First-principles data

Compound, System, Functional, Remark, "E_t − E_v (+1/-1), 4H-SiC [eV]"
near-interface O vacancy plus F at the 4H-SiC(11-20)/SiO2 interface, 0.6 Å from interface 1 on the amorphous SiO2 side, DFT (r2SCAN), one site in one model; the same calculation in HSE06 missed its lab check, 1.93